When a near-interface As dangling bond with two As-Ga back bonds in Al2O3/As-terminated GaAs(001) (0.7 Å into the GaAs from interface 1, the upper As-terminated (001) face of GaAs against Al2O3) is calculated with DFT-r2SCAN (remark: one site in one model; the same calculation in HSE06 failed its lab check on Si and SiC), the (+1/-1) charge transition level above the VBM of GaAs is 0.60 eV.